With r2SCAN+rVV10, we obtain for AuGeSb (space group C2, #5) a colour CIELAB (L*) of 81, a colour CIELAB (a*) of 1, a colour CIELAB (b*) of -1 and a colour CIELAB (C*) of 2. Calculations on YNi4In (space group F-43m) with r²SCAN yield a colour CIELAB (L*) of 76, a colour CIELAB (a*) of 2, a colour CIELAB (b*) of 4 and a colour CIELAB (C*) of 5. Calculations on La4Ni3Pt (space group Pmm2) with r²SCAN yield a colour CIELAB (L*) of 80, a colour CIELAB (a*) of -1, a colour CIELAB (b*) of 4 and a colour CIELAB (C*) of 4. With r²SCAN, we obtain for SrCaZnAl (space group F-43m) a colour CIELAB (L*) of 81, a colour CIELAB (a*) of -3, a colour CIELAB (b*) of -5 and a colour CIELAB (C*) of 6. Calculations on Rb3Pb2CeS6 (space group C2/m) with r2SCAN+rVV10 yield a colour CIELAB (L*) of 51, a colour CIELAB (a*) of 8, a colour CIELAB (b*) of 1 and a colour CIELAB (C*) of 8. With r²SCAN, we obtain for IrGa (space group C2/m, #12) a colour CIELAB (L*) of 76, a colour CIELAB (a*) of 2, a colour CIELAB (b*) of 7 and a colour CIELAB (C*) of 7. Calculations on SrTaO3 (space group P4/mbm) with r²SCAN yield a colour CIELAB (L*) of 61, a colour CIELAB (a*) of 39, a colour CIELAB (b*) of 51 and a colour CIELAB (C*) of 64. With r2SCAN+rVV10, we obtain for K2TlSeS (space group P21/m) a colour CIELAB (L*) of 49, a colour CIELAB (a*) of 19, a colour CIELAB (b*) of 4 and a colour CIELAB (C*) of 19. With r²SCAN, we obtain for Ta₄ZnC₂As (space group P6̄m2, #187) a colour CIELAB (L*) of 76, a colour CIELAB (a*) of 2, a colour CIELAB (b*) of 3 and a colour CIELAB (C*) of 4. With r²SCAN, we obtain for Sr₂Pt₄Zn₃Ge (space group P4̄m2, #115) a colour CIELAB (L*) of 81, a colour CIELAB (a*) of -2, a colour CIELAB (b*) of 7 and a colour CIELAB (C*) of 8. Calculations on Lu₂Nb₂O₇ (space group Fd3̄m, #227) with r²SCAN yield a colour CIELAB (L*) of 47, a colour CIELAB (a*) of 6, a colour CIELAB (b*) of 4 and a colour CIELAB (C*) of 8. With r²SCAN, we obtain for MnAgZn₂ (space group P4/mmm, #123) a colour CIELAB (L*) of 81, a colour CIELAB (a*) of 6, a colour CIELAB (b*) of 2 and a colour CIELAB (C*) of 6. With r²SCAN, we obtain for LaAg₄In₈ (space group I4/mmm, #139) a colour CIELAB (L*) of 88, a colour CIELAB (a*) of 0.00, a colour CIELAB (b*) of 1 and a colour CIELAB (C*) of 1. Calculations on LaScAgIn (space group F-43m) with r²SCAN yield a colour CIELAB (L*) of 71, a colour CIELAB (a*) of 3, a colour CIELAB (b*) of -9 and a colour CIELAB (C*) of 10. With r²SCAN, we obtain for BaZn2Ge2 (space group P4/nmm) a colour CIELAB (L*) of 76, a colour CIELAB (a*) of -2, a colour CIELAB (b*) of -5 and a colour CIELAB (C*) of 5. With r²SCAN, we obtain for ordered ZnIn₀.₅Ga₁.₅ (space group C2/m, #12) a colour CIELAB (L*) of 91, a colour CIELAB (a*) of 0.00, a colour CIELAB (b*) of 1 and a colour CIELAB (C*) of 1.